Calculated properties

r2SCAN+rVV10 run on Fr2CuO2 in I4/mmm finished: sizes of spin moments (with spin-orbit coupling, Cu) = 0.37 μB, sizes of spin moments (with spin-orbit coupling, O) = 0.28 μB, net spin moment (with spin-orbit coupling) = 0.99 μB per formula unit
DFT-r2SCAN run on Mn3Ni4Sn in R-3m finished: sizes of spin moments (with spin-orbit coupling, Mn) = 3.74 μB
DFT-r2SCAN run on GdMgPt in P-62m finished: sizes of spin moments (with spin-orbit coupling, Gd) = 7.12 μB, net spin moment (with spin-orbit coupling) = 7.47 μB per formula unit
DFT-r2SCAN run on PbAm2Si2S8 in Cc finished: sizes of spin moments (with spin-orbit coupling, Am) = 5.67 μB, net spin moment (with spin-orbit coupling) = 11.68 μB per formula unit
r2SCAN+rVV10 run on Ag2NpSe3 in P31m finished: sizes of spin moments (with spin-orbit coupling, Np) = 2.91 μB
DFT-r2SCAN run on Ni2Pt in Pm finished: sizes of spin moments (with spin-orbit coupling, Ni) = 0.88 μB, sizes of spin moments (with spin-orbit coupling, Pt) = 0.38 μB, net spin moment (with spin-orbit coupling) = 1.98 μB per formula unit
DFT-r2SCAN run on Ti6PtAu in Pm-3 finished: sizes of spin moments (with spin-orbit coupling, Ti) = 0.28 μB
DFT-r2SCAN run on HfCrFeAl in F-43m finished: sizes of spin moments (with spin-orbit coupling, Cr) = 3.16 μB, sizes of spin moments (with spin-orbit coupling, Fe) = 0.43 μB, net spin moment (with spin-orbit coupling) = 2.99 μB per formula unit
r2SCAN+U run on K2LiPuCl5 in Cmc21 finished: sizes of spin moments (with spin-orbit coupling, Pu) = 5.27 μB, net spin moment (with spin-orbit coupling) = 5.86 μB per formula unit
r2SCAN+U run on RbZnPuF6 in Imma finished: sizes of spin moments (with spin-orbit coupling, Pu) = 4.28 μB, net spin moment (with spin-orbit coupling) = 4.86 μB per formula unit
r2SCAN+rVV10 run on CsBiCuBr6 in P1 finished: sizes of spin moments (with spin-orbit coupling, Cu) = 0.48 μB, net spin moment (with spin-orbit coupling) = 0.99 μB per formula unit
r2SCAN+U run on Cs2AgPuCl6 in Fm-3m finished: sizes of spin moments (with spin-orbit coupling, Pu) = 4.54 μB, net spin moment (with spin-orbit coupling) = 4.85 μB per formula unit
DFT-r2SCAN run on NaAmGeO4 in Pnma finished: sizes of spin moments (with spin-orbit coupling, Am) = 5.17 μB, net spin moment (with spin-orbit coupling) = 5.83 μB per formula unit
r2SCAN+U run on RbSr2PuO5 in Immm finished: sizes of spin moments (with spin-orbit coupling, Pu) = 2.57 μB
r2SCAN+U run on LiInNpCl6 in P-31c finished: sizes of spin moments (with spin-orbit coupling, Np) = 2.74 μB, net spin moment (with spin-orbit coupling) = 2.87 μB per formula unit
r2SCAN+rVV10 run on GaAl2SnSe6 in C2/c finished: sizes of spin moments (with spin-orbit coupling, Sn) = 0.16 μB
r2SCAN+rVV10 run on CuC10N2H6I4Br2 in P-1 finished: sizes of spin moments (with spin-orbit coupling, Cu) = 0.53 μB, net spin moment (with spin-orbit coupling) = 0.99 μB per formula unit
r2SCAN+U run on Ba2BiFeO5 in Cmc21 finished: sizes of spin moments (with spin-orbit coupling, Fe) = 3.67 μB
r2SCAN+rVV10 run on KMnNpTe3 in P21/m finished: sizes of spin moments (with spin-orbit coupling, Mn) = 4.22 μB, sizes of spin moments (with spin-orbit coupling, Np) = 3.65 μB
r2SCAN+rVV10 run on In3PaBr7 in Cm finished: sizes of spin moments (with spin-orbit coupling, Pa) = 0.88 μB, net spin moment (with spin-orbit coupling) = 0.93 μB per formula unit
r2SCAN+U run on Ba2NpPuO6 in C2/m finished: sizes of spin moments (with spin-orbit coupling, Np) = 2.47 μB, sizes of spin moments (with spin-orbit coupling, Pu) = 3.39 μB
r2SCAN+U run on Ba3Fe2HfO9 in P-3m1 finished: sizes of spin moments (with spin-orbit coupling, Fe) = 3.58 μB, net spin moment (with spin-orbit coupling) = 8.00 μB per formula unit
DFT-r2SCAN run on EuYbCu2Sb2 in P-3m1 finished: sizes of spin moments (with spin-orbit coupling, Eu) = 6.87 μB, net spin moment (with spin-orbit coupling) = 7.03 μB per formula unit
DFT-r2SCAN run on Ni5Rh2Pt5 in C2/m finished: sizes of spin moments (with spin-orbit coupling, Ni) = 0.94 μB, sizes of spin moments (with spin-orbit coupling, Rh) = 0.94 μB, sizes of spin moments (with spin-orbit coupling, Pt) = 0.39 μB, net spin moment (with spin-orbit coupling) = 8.07 μB per formula unit